DFT results

## ZrNb3Al2C2 in P3m1, nitrogen-on-carbon substitution (next to 3 Nb and 3 Zr), 1 in 8
HSE06 results
substitution energy: -1.1 eV

## Pd3Bi2MnO8 in P-1, lead-on-bismuth substitution, 1 in 4
r2SCAN results
substitution energy: -0.2 eV

## Pb12S10TeSe in C2/m
PBEsol results
calculated band-gap energy: 0.2 eV

## TiNbCAs (11-20) surface in P-3m1, 4.9 Å film
optB88-vdW results
electronic DOS in a window of about ±0.2 eV centered on the Fermi energy: 0.556 states/eV per atom

## Y2FeGa6 in Fm-3m, (111) surface, 14.8 Å film
PBEsol results
workfunction: 4.2 eV

## Sc2PBi in P63/mmc
PBEsol results
remark: without LO-TO splitting
maximum zone-center phonon frequency (no LO-TO splitting): 337 cm-1

## La6SbBiAs4 in C2
PBEsol results
calculated band-gap energy: 0.0 eV

## orthorhombic SiS2 in Ibam, selenium-on-silicon substitution, 1 in 12
r²SCANh results
calculated largest Eg near the Fermi energy: 2.860 eV
calculated occupied-unoccupied gap: 2.860 eV

## GaAl5N5P in Cm, carbon-on-nitrogen substitution (site 2 of 5), 1 in 15
r²SCAN+D4 results
remark: doubtful
total spin magnetic moment of the cell: 0.333 μ_B
largest local spin magnetic moment μ_spin: 0.050 μ_B

## Ru2PtGa3 in P4/mmm, cobalt-on-ruthenium substitution, 1 in 8
HSE06 results
remark: doubtful
substitution energy: 0.9 eV

## CrSnO2 in P63/mmc, neutral chromium interstitial, 32-atom cell
PBEsol+DMFT results
maximum long-time d-shell magnetic moment in the paramagnetic phase: 3.629 μ_B
largest unscreened (instantaneous) d-shell local moment: 3.833 μ_B

## CsMnAs in P4/nmm
PBEsol results
remark: doubtful: this method may have relaxed the cell to another structure than the given one
electronic DOS in a window of about ±0.4 eV centered on the Fermi energy: 0.483 states/eV per atom